Relaxed structures from a DFT study of the aqueous cleavage of the Si-O bond of Si(OH)3-OGe(OH)3 (a cluster model of SiGe's oxide) by HF with H3PO4; 3 further explicit waters, its parts already together

They can include metastable forms and fragments. Learned potentials proposed many of the starting structures.

The reactants' complex (1 F, 1 Ge, 16 H, 14 O, 1 P and 1 Si atoms, singlet), relaxed in B3LYP-D4 in a continuum of water:
34
pbc="F F F"
O 1.901 3.248 -1.365
Ge 1.105 1.677 -1.185
O 0.206 1.254 -2.632
O 2.293 0.387 -0.851
O 0.053 1.901 0.205
Si -0.623 1.244 1.522
O -0.81 -0.382 1.402
O -2.09 1.899 1.769
O 0.4 1.599 2.756
F -3.37 1.627 -0.62
O -0.823 -2.152 -2.081
P -2.077 -1.446 -1.659
O -2.453 -1.716 -0.145
O -3.263 -2.153 -2.452
O -2.084 0.057 -1.91
O 2.82 0.311 1.827
O 1.34 -1.968 1.604
O 1.434 -2.054 -0.999
H 2.515 3.274 -2.117
H -0.646 0.788 -2.406
H 2.601 0.409 0.094
H -0.033 -0.991 1.522
H -2.69 1.878 0.991
H 0.193 1.288 3.65
H -2.837 0.944 -1.17
H 0.477 -2.079 -1.421
H -1.873 -1.205 0.497
H -4.135 -1.734 -2.341
H 3.692 0.493 2.211
H 2.185 0.887 2.302
H 1.419 -2.688 2.248
H 2.034 -1.298 1.819
H 1.357 -2.199 -0.003
H 1.781 -1.101 -1.062

The products' complex (1 F, 1 Ge, 16 H, 14 O, 1 P and 1 Si atoms, singlet), relaxed in B3LYP-D4 in a continuum of water:
34
pbc="F F F"
O 0.93 1.271 2.292
Ge -0.826 1.307 1.94
O -1.165 2.562 0.722
O -1.815 1.607 3.369
O -1.271 -0.317 1.424
Si 2.323 -1.43 0.22
O 2.343 -1.991 1.729
O 1.301 -2.203 -0.785
O 2.06 0.183 0.138
F 3.789 -1.705 -0.375
O -0.94 -0.801 -1.226
P -0.688 0.332 -2.177
O 0.318 1.372 -1.523
O -1.929 1.161 -2.593
O -0.119 -0.12 -3.556
O 1.649 -1.981 -3.542
O -3.422 2.136 -0.783
O -0.042 -2.369 2.792
H 1.28 2.13 2.584
H -0.595 2.436 -0.065
H 1.023 0.946 -0.952
H 1.465 -2.154 2.191
H 0.406 -1.786 -0.919
H 1.78 0.64 0.978
H -1.159 -0.477 0.448
H -1.601 2.443 3.816
H -2.74 2.348 -0.101
H -2.55 1.527 -1.851
H 2.535 -1.661 -3.774
H 1.693 -2.199 -2.584
H 0.609 -0.845 -3.555
H -3.992 1.464 -0.377
H -0.558 -1.65 2.353
H -0.09 -2.174 3.74

An intermediate (1 F, 1 Ge, 16 H, 14 O, 1 P and 1 Si atoms, singlet), relaxed in B3LYP-D4 in a continuum of water:
34
pbc="F F F"
O -0.907 -0.424 3.25
Ge -0.569 0.38 1.713
O 0.518 1.798 1.886
O -2.127 0.858 1.025
O 0.276 -0.654 0.574
Si 1.635 -1.75 0.779
O 2.596 -0.652 -0.089
O 0.76 -2.917 -0.073
O 1.51 -1.625 2.446
F 2.972 -2.821 0.91
O -0.615 -0.519 -1.809
P -1.942 -1.376 -1.861
O -1.611 -2.714 -1.099
O -2.437 -1.586 -3.235
O -3.027 -0.617 -1.002
O -1.857 3.094 -0.373
O 0.144 2.108 -2.038
O 2.005 1.82 -0.267
H -0.159 -1.036 3.411
H 0.125 2.571 2.322
H -2.061 1.726 0.518
H 3.519 -0.914 -0.221
H -0.683 -2.802 -0.689
H 2.169 -2.126 2.947
H -0.193 -0.514 -0.872
H 1.482 1.962 0.585
H -0.199 1.201 -2.199
H -1.179 2.844 -1.042
H -2.651 3.314 -0.884
H 1.229 -3.746 -0.249
H -2.696 -0.128 -0.188
H 1.329 1.945 -1.024
H 2.277 0.822 -0.247
H 0.367 2.48 -2.906

An intermediate (1 F, 1 Ge, 16 H, 14 O, 1 P and 1 Si atoms, singlet), relaxed in B3LYP-D4 in a continuum of water:
34
pbc="F F F"
O -0.47 2.343 1.306
Ge -0.11 0.87 2.233
O -1.612 0.334 2.959
O 1.138 1.103 3.448
O 0.513 -0.416 1.1
Si 2.306 -0.908 0.606
O 2.31 0.501 -0.307
O 1.679 -2.272 -0.107
O 2.639 -0.825 2.232
F 3.87 -1.32 0.166
O -1.078 -0.591 -0.845
P -0.864 0.344 -2.005
O 0.299 1.359 -1.716
O -2.098 1.221 -2.356
O -0.563 -0.423 -3.332
O 1.349 -2.122 -2.934
O -2.893 2.32 -0.18
O -3.23 -0.235 0.857
H 0.271 2.623 0.741
H -2.286 0.105 2.262
H 1.08 1.028 -1.165
H 3.135 0.662 -0.791
H 0.773 -2.525 0.123
H 3.565 -0.995 2.467
H -0.152 -0.528 0.318
H 1.859 0.457 3.258
H -2.057 2.448 0.323
H -2.459 1.727 -1.528
H 1.166 -3.019 -3.256
H 1.489 -2.217 -1.965
H 0.174 -1.127 -3.222
H -3.281 1.521 0.24
H -2.556 -0.514 0.194
H -3.904 -0.93 0.876

An intermediate (1 F, 1 Ge, 16 H, 14 O, 1 P and 1 Si atoms, singlet), relaxed in B3LYP-D4 in a continuum of water:
34
pbc="F F F"
O 1.276 0.022 -3.503
Ge 0.702 0.586 -1.93
O 1.547 2.102 -1.644
O -1.041 0.975 -1.904
O 1.101 -0.527 -0.589
Si 0.31 -1.972 -0.298
O -1.259 -1.857 0.234
O 0.903 -1.805 1.49
O 1.105 -3.422 -0.278
F -0.139 -2.12 -1.947
O 2.425 2.297 3.098
P 1.624 1.542 1.948
O 2.788 0.802 1.143
O 0.751 0.514 2.623
O 0.933 2.535 1.04
O -2.898 -1.022 -1.835
O -1.518 2.163 0.387
O -1.882 0.221 1.95
H 0.965 -0.88 -3.69
H 1.403 2.395 -0.711
H -1.678 0.217 -1.975
H -1.916 -1.727 -0.487
H 0.662 -2.517 2.105
H 1.033 -3.927 -1.101
H -1.773 1.364 1.018
H 2.887 3.104 2.813
H 2.402 0.223 0.441
H 0.811 -0.915 1.974
H -3.008 -1.588 -2.616
H -3.787 -0.69 -1.631
H -1.434 1.758 -0.536
H -0.551 2.382 0.661
H -1.745 -0.573 1.378
H -0.998 0.344 2.372

An intermediate (1 F, 1 Ge, 16 H, 14 O, 1 P and 1 Si atoms, singlet), relaxed in B3LYP-D4 in a continuum of water:
34
pbc="F F F"
O 2.982 2.51 -1.208
Ge 1.582 1.432 -1.154
O 0.754 1.496 -2.719
O 2.272 -0.167 -0.829
O 0.512 1.97 0.136
Si -0.54 1.398 1.264
O -1.099 2.48 2.386
O -0.779 -0.243 1.328
O 0.899 1.157 2.54
F -1.924 1.576 0.28
O 0.568 -2.098 -1.574
P -0.878 -1.863 -1.816
O -1.748 -1.724 -0.523
O -1.581 -3.028 -2.631
O -1.127 -0.609 -2.718
O -3.02 0.944 -2.109
O 0.655 -2.198 2.567
O 2.731 -0.499 1.846
H 2.735 3.448 -1.157
H 0.099 0.769 -2.804
H 1.654 -0.901 -1.105
H -1.926 2.917 2.137
H -0.217 -0.851 1.867
H 1.266 1.985 2.889
H -2.718 1.217 -1.215
H 1.687 0.558 2.27
H -1.377 -1.111 0.208
H -1.435 -3.924 -2.279
H -3.877 0.508 -1.973
H -1.961 -0.028 -2.503
H 0.447 -3.042 2.135
H 0.518 -2.356 3.515
H 2.661 -0.443 0.862
H 2.186 -1.279 2.088
